Computed values

When a vacancy of Ti in rutile TiO2 (P42/mnm) (charge -3, spin 1/2, about C1 symmetry, nucleus: O with 3 Ti at 1.94 to 2.00 Å, 2.45 Å from the atom with the most spin) is calculated with DD-PBE0 on HSE06 geometries (remark: this charge is never the stable one), the Fermi contact hyperfine coupling a_iso of ¹⁷O is -21.0 MHz, the electron–nuclear dipolar coupling constant T for ¹⁷O (A∥ = A_iso + 2T) is -22.1 MHz, the eQV_zz/h at the ¹⁷O nucleus is 1.60 MHz and the spin density integrated over the atom's Voronoi cell is 0.133 electrons.

We ran PBEsol on HSE06 geometries on a vacancy of O next to a vacancy of Sn in rutile SnO2 (P42/mnm) (charge -1, spin 1/2, about C1 symmetry, nucleus: O with 3 Sn at 2.07 to 2.08 Å, 2.63 Å from the atom with the most spin) and found that its Fermi contact hyperfine coupling a_iso of ¹⁷O is -7.84 MHz, its electron–nuclear dipolar coupling constant T for ¹⁷O (A∥ = A_iso + 2T) is -16.5 MHz, its eQV_zz/h at the ¹⁷O nucleus is 4.97 MHz and its spin density integrated over the atom's Voronoi cell is 0.101 electrons.